Simulation summary

Calculations on CuS₂ [Pnnm, No. 58] (DFT-r2SCAN optimised structure, c_0 < a_0 < b_0) with PBEsol + Boltzmann transport with a constant mean free path (remark: the same calculation in r2SCAN missed its lab check) yield an apparent carrier density from the size of the mean Hall coefficient at 295 K of 3.68 ×10²² cm⁻³ and a Hall mobility at 295 K per nm of mean free path of 1.39 cm²/(V s).
With r²SCAN, we obtain for a Zn atom (bonded to 5 O at 1.90 to 2.36 Å) in low-density amorphous InGaZnO₄ (5.53 g/cm³) (sample 5, generated by quenching, no defect introduced) (remark: such values missed their lab check; a learned potential made the glass) a quadrupole coupling C_Q of ⁶⁷Zn of 19.3 MHz and a field-gradient asymmetry η of 0.83.